Calculated properties

According to rVV10, InHBrI in R3m, #160 has a formation energy of -0.28 eV per atom.